When $\mathrm{Ir_{i}}$ in monoclinic HfO$_{2}$ in P2$_{1}$/c (total magnetic moment 1 μB for q = +4 and 0 μB for q = +3) is calculated with r²SCAN (remark: an unsure charge correction; this method missed its lab check), the transition level (4+/3+) above E$_{v}$ is 0.25 eV and the transition level (4+/3+) below E$_{c}$ is 4.33 eV.

We ran r²SCAN on a $\mathrm{V_{N}}$-$\mathrm{V_{Si}}$ pair in beta-Si$_{3}$N$_{4}$ (N site with Si coordination number 3 and average bond distance 1.73 Å, supercell moment 3 μB for charge +2, 2 μB for charge +1) (remark: the same atoms are lower as another defect; the spin is unsure; one charge would lose its carrier to a band; this method missed its lab check) and found that its double donor level (2+/+) above E$_{v}$ is -0.23 eV and its double donor level (2+/+) below E$_{c}$ is 5.22 eV.

When $\mathrm{H_{i}}$ in alpha-quartz SiO$_{2}$ is calculated with DD-RSH-CAM (remark: the host's gap may be too wide; this method missed its lab check), the transition level (+/-) above E$_{v}$ is 7.29 eV and the transition level (+/-) below E$_{c}$ is 3.63 eV.

When $\mathrm{Ta_{i}}$ in 2H-WSe$_{2}$ is calculated with HSE (remark: a lower state may be missing; spin-orbit coupling matters here, and is left out; less sure for a partly filled d or f shell; this method missed its lab check), the transition level (2+/0) above E$_{v}$ is 1.11 eV and the transition level (2+/0) below E$_{c}$ is 0.40 eV.

We ran HSE on $\mathrm{Sn_{Si}}$ in FeSi-type RuSi (remark: an unsure finite-size correction; spin-orbit coupling matters here, and is left out; may be too deep; a less sure level; this method missed its lab check) and found that its acceptor level (0/-) above E$_{v}$ is 0.48 eV and its acceptor level (0/-) below E$_{c}$ is 0.27 eV.

When O on Se's site in free-standing monolayer SnSe (puckered) is calculated with r2SCAN+rVV10 + SOC (remark: one charge is never the lowest in HSE06 (negative U); such values missed their lab check), the acceptor level (0/-) above E$_{v}$ is 1.47 eV, the acceptor level (0/-) below E$_{c}$ is -0.17 eV, the ε(0/-1) − E$_{vac}$ is -3.17 eV, the double acceptor level (-/2-) above E$_{v}$ is 1.44 eV, the double acceptor level (-/2-) below E$_{c}$ is -0.14 eV and the ε(-1/-2) − E$_{vac}$ is -3.21 eV.

We ran HSE06 on r2SCAN geometries on Ba interstitial in carbon-doped oxide (SiCOH) with CH3:Si = 2:3 (energetically preferred site of each cell, arithmetic mean over cells) (remark: not checked against measurements; the glass is a bond-switching model) and found that its transition level (2+/0) above E$_{v}$ is 4.75 eV.

When As on O's site in β-Ga2O3 in C2/m (on the O site with 4 Ga neighbours at a mean 2.01 Å, net spin 0 μB at charge +5 and 1 μB at charge +4) is calculated with HSE (remark: it has rearranged away from the named sites; the same atoms are lower as another defect; one charge is never the lowest (negative U); an unsure charge correction), the transition level (5+/4+) above E$_{v}$ is 2.43 eV and the transition level (5+/4+) below E$_{c}$ is 1.78 eV.